CrRu3 in Pmmn, (001) surface, 9.2 Å film by r2SCAN -> specific surface energy 2.72 J m-2
K4HgP2 in R-3m, (11-20) surface, 5.6 Å film by r2SCAN -> mean NN distance 2.850 Å, slab thickness d between the centres of the outermost atoms 3.358 Å, min. internuclear distance 2.392 Å
MgSb2F8 in #12 by SCAN+rVV10 (remark: doubtful) -> average electron effective mass 1.38 m0
CdZn4S3Te2 in Imm2, (010) surface, 8.1 Å film by r2SCAN -> specific surface energy 0.36 J m-2
Ti4Nb4Zn(100) surface in #139, d_slab = 14.0 Å by r2SCAN+rVV10 -> electron work function 3.65 eV
AgCdInSe3(010) surface in #8, d_slab = 8.5 Å by PBEsol -> E_vac − E_CBM 4.44 eV
Hf2TaSe6, neutral Hf-on-Ta antisite in a sheet, 36-site supercell by r2SCAN -> electronic DOS in a window of about ±0.4 eV centered on the Fermi energy 0.328 states/eV per atom
Ca2LaTaO6 in #12 by r2SCAN+D3(BJ)-ATM -> cell volume per atom 14.2 Å3/atom
Cs2RbI3 in Immm by PBEsol -> cell volume per atom 53.4 Å3/atom
SnSe, (110) film, about 8 Å thick, with S for the outermost Se by HSE03 -> valence band maximum below the vacuum level 4.70 eV
LuO2 in C2/m by MACE-MPA-0 (machine-learned potential) -> cell volume per atom 12.2 Å3/atom
K2TlBr3 in #71 by HSE12 -> calculated lowest direct bandgap 4.854 eV